Computed values

Pb$_{2}$MnO$_{4}$ (space group P4$_{2}$/mbc, no. 135), compare: mixture
functional: PBEsol against the same mixture relaxed again
E(compound) − E(competing-phase mixture) in PBEsol: 35 meV atom⁻¹

Sr$_{7}$PtSn$_{8}$O$_{24}$ (space group P4mm, no. 99), compare: mixture
functional: PBEsol against the same mixture relaxed again
E(compound) − E(competing-phase mixture) in PBEsol: 60 meV atom⁻¹

Lu$_{2}$Hf$_{3}$ (space group Cmcm, no. 63), compare: mixture
functional: PBEsol against the same mixture relaxed again
E(compound) − E(competing-phase mixture) in PBEsol: 26 meV atom⁻¹

AlB$_{2}$ (space group P6/mmm, no. 191), compare: mixture
functional: PBEsol against the same mixture relaxed again
E(compound) − E(competing-phase mixture) in PBEsol: 2 meV atom⁻¹